{"compound": "AsLa₄Te₇", "space_group": "P4̄m2, No. 115", "system": "neutral Te-site vacancy (V_Te) (site 3 of 5), 24 atoms per supercell", "method": "r2SCAN meta-GGA", "remark": "doubtful", "electronic DOS in a window of about ±0.4 eV centered on the Fermi energy [states/eV per atom]": 0.150}